Computed values

crystal & space group & method & theoretical band gap [eV] \\
\hline
NbTaZr & P3m1 & TASK & 0.00 \\